Calculated properties

According to rev-vdW-DF2, Cu(acac)2 adsorbed on Al-terminated θ-CuAl2(001) precovered with 15.9 Al per nm² (1.83 nm² cell, acac: acetylacetonate) (remark: a bond is so stretched that an adsorbate may be little more than its pieces; an adsorbed state may be short-lived; it may split as it lands) has a shortest bond from adsorbate Cu to surface Al of 2.42 Å, a shortest bond from adsorbate O to surface Al of 1.80 Å, a longest C-C bond length within the adsorbate of 1.51 Å, a Cu-O bond length within the adsorbate of 2.02 Å and a longest C-O bond length within the adsorbate of 1.31 Å.